With GW (G0W0 from PBEsol), we obtain for ordered In₀.₂₅Ga₀.₅Al₀.₂₅P (P4̄m2) (ε_[001] = +4.5%, uniaxial) a calculated smallest direct gap of 2.025 eV. Calculations on ordered Mg₀.₅Cd₀.₂₅Zn₀.₂₅O (P4/mmm) ((001) in-plane biaxial strain of -1.5%) with DFT-PBEsol (remark: without LO-TO splitting) yield a top optical phonon of 587 cm-1. Calculations on beta-SnSe (Cmcm) (ε_[100] = -2%, uniaxial) with DFT (LDA) yield an energy relative to the unstrained cell of 2.212 meV/atom and a uniaxial stress, positive in tension of -1.386 GPa. Calculations on ordered Zr₀.₅Ti₀.₅C (C2/m) with DFT-PBE yield a density of states within about 0.2 eV of the Fermi level of 0.151 states/eV per atom. With DFT-PBE, we obtain for a sheet of Bi3In2GaSe6Te3 (remark: doubtful) an ionization energy of 4.93 eV. Calculations on ordered AlSb₀.₂₅As₀.₇₅ (P4̄3m) with LDA+SOC (remark: without LO-TO splitting) yield a top optical phonon of 387 cm-1. With DFT-PBEsol, we obtain for SnSeN2S (I-4m2) (+1% uniaxial strain along [110]) an energy relative to the unstrained cell of 0.469 meV/atom and a uniaxial stress, positive in tension of 1.090 GPa. With DFT-PBEsol, we obtain for ordered Ta₀.₅Nb₀.₅P (Imm2) ((001) in-plane biaxial strain of +0.8%) a volume of 15.6 Å³/atom.